First-principles data

| Compound | Space group | Method | Remark | Result |
|---|---|---|---|---|
| Mg10Si3O14F4 | Pnnm | r²SCAN | - | bulk over shear modulus 1.54; longitudinal sound speed 9.10 km/s; transverse sound speed 5.37 km/s; mean sound speed 5.95 km/s; Debye temperature 829 K; minimum lattice thermal conductivity 2.4 W/(m K) |
| orthorhombic NiCu5Ge2 | Pbam | r²SCAN | - | interband ε2 (0.5 eV) 80; interband ε2 (0.75 eV) 40; interband ε2 (1 eV) 31; interband ε2 (1.25 eV) 25; interband ε2 (1.5 eV) 17; interband ε2 (2 eV) 11 |
| trigonal Sr3NiFe2O9 | P-3m1 | r2SCAN+U | metallic, and in good metals electrons carry most of the heat | bulk over shear modulus 1.58; longitudinal sound speed 6.96 km/s; transverse sound speed 4.08 km/s; mean sound speed 4.52 km/s; Debye temperature 601 K; minimum lattice thermal conductivity 1.7 W/(m K) |
| triclinic CsK2O | P-1 | r2SCAN+rVV10 | - | electrons per atom (filled shells, Cs 5p) 5.9; band centre from the Fermi level (filled shells, Cs 5p) -10.11 eV; electrons per atom (filled shells, K 3p) 5.8; band centre from the Fermi level (filled shells, K 3p) -15.17 eV; electrons per atom (filled shells, O 2p) 5.4; band centre from the Fermi level (filled shells, O 2p) -1.82 eV |
| triclinic MnGaIBr4 | P-1 | r2SCAN+U+rVV10 | - | sizes of spin moments (with spin-orbit coupling, Mn) 4.56 μB |
| orthorhombic CaIrGaAl | Cmc2_1 | r²SCAN | - | energy of formation -0.71 eV per atom |
| monoclinic AcScGeO5 | C2/c | r²SCAN | - | field gradient Vzz (Ge) 2.80 ×10²¹ V/m²; field gradient's asymmetry (Ge) 0.02; quadrupole coupling size (Ge) 13.3 MHz; highest NQR line (Ge) 2.21 MHz |
| tetragonal ScZrRuZn | P4mm | r²SCAN | - | resistivity times mean free path along worst axis 14.1 ×10⁻¹⁶ Ω m² |
| orthorhombic Sc3TiSb4 | Cmmm | r²SCAN | - | states at the Fermi level 0.27 per eV per atom |
| orthorhombic Sc5Rh2In4 | Pbam | r²SCAN | - | states at the Fermi level per eV per atom of its element (Sc 3d) 0.56; states at the Fermi level per eV per atom of its element (Rh 4d) 0.23; states at the Fermi level per eV per atom of its element (In 5s) 0.025; states at the Fermi level per eV per atom of its element (In 5p) 0.31 |
| monoclinic Pt2CuAu6 | C2/m | r²SCAN | - | volume 16.4 Å³ per atom |
| Mn9TiO20 | C2/m | r2SCAN+U | - | mean Bader basin volume (Mn) 6.8 Å³; mean Bader basin volume (Ti) 6.8 Å³; mean Bader basin volume (O) 13.2 Å³ |
| Am2Hf2O7 pyrochlore | - | r²SCAN | - | nearest neighbours (Hf–O) 2.08 Å; nearest neighbours (Am–O) 2.30 Å |
| tetragonal Mg4FeRh5 | P4/mmm | r²SCAN | - | mean Bader charge (Mg) 1.58 e; mean Bader charge (Fe) 0.69 e; mean Bader charge (Rh) -1.41 e |
| Fe7O4(PO4)4 | P-1 | HSE | - | sizes of the largest moments within atomic spheres (Fe) 4.07 μB; sizes of the largest moments within atomic spheres (O) 0.10 μB |
| monoclinic RbNa2ScCl6 | C2 | r2SCAN+rVV10 shifted to the HSE06 gap | - | refractive index at long wavelengths 1.58; electronic permittivity 2.51; refractive index at 589 nm 1.61; birefringence at long wavelengths 0.004; birefringence at 589 nm 0.005; Abbe number 38 |